First-principles data

rev-vdW-DF2 gives the band of the Si-O stretch of OH bonded to Hf and Si (one mode per cell) at the reacting site after the step O-HfCl3* + O → O-HfOCl2* + Cl (earlier: HfCl4 binds at O-H and loses Cl as HCl) on Q³ α-cristobalite SiO2(101) surface (4.9 SiOH nm⁻²) (cell covering 1.6 square nanometres) (remark: the product may have lower forms) a mean length of the bonds involved in the stretch of 1.699 angstrom.
r2SCAN+rVV10 gives the band of the antisymmetric C-H stretch of CH3 bonded to Si (2 modes per cell) at the reacting site after the step SiH3CH3(g) → SiH2CH3* + H* (at two bonded surface atoms (bare Ge and bare Ge)) on otherwise hydrogen-terminated Si(110) surface (cell covering 1.3 square nanometres) (remark: the product may have lower forms) a mean length of the bonds involved in the stretch of 1.094 angstrom and a k_∥ (Cartesian, interatomic, along the bond) of 30.3 eV/Å².
rev-vdW-DF2 predicts that the band of the symmetric C-H stretch of CH2 bonded to C and Zn (one mode per cell) at the reacting site after the step ZnEt2 → ZnEt* + Et* on pristine Ru(0001) (cell covering 1.0 square nanometres) (remark: the product may have lower forms) has a mean length of the bonds involved in the stretch of 1.104 angstrom.